r2SCAN+D3(BJ) run on rhombohedral PbZnTe₂ (space group No. 160), +1% biaxial strain in the (0001) plane finished: hole mass (harmonic mean over directions) = 0.409 m_e, energy relative to the unstrained cell = 1.452 meV/atom, mean in-plane stress, positive in tension = 0.660 GPa
DFT-PBEsol run on Cs2AuBi (space group Cmcm) finished: hole mass (harmonic mean over directions) = 1.129 m_e, shear modulus (Hill average) = 4.42 GPa, Young's modulus (Hill average) = 11.89 GPa, Poisson's ratio (Hill average) = 0.344, longitudinal speed of sound in a polycrystal = 1.683 km/s
r2SCAN+D3(BJ) run on tetragonal NICl₆ (space group No. 113) (remark: doubtful) finished: hole mass (harmonic mean over directions) = 3.301 m_e
rVV10 run on orthorhombic C₂Cl₄N₃P (space group No. 63), -3% uniaxial strain along [001] finished: hole mass (harmonic mean over directions) = 1.734 m_e, energy relative to the unstrained cell = 2.501 meV/atom, uniaxial stress, positive in tension = -1.569 GPa
DFT (r2SCAN) run on tetragonal Cs₂SnF₂I₄ (space group No. 139) (remark: doubtful) finished: hole mass (harmonic mean over directions) = 0.843 m_e
TASK run on orthorhombic In₅As₃S₃ (space group No. 25) finished: hole mass (harmonic mean over directions) = 0.254 m_e
N12 run on rhombohedral BaSrPBr (space group No. 160) (remark: doubtful) finished: hole mass (harmonic mean over directions) = 1.656 m_e
GLLB-SC run on monoclinic ZrPtS₄ (space group No. 10) finished: hole mass (harmonic mean over directions) = 0.615 m_e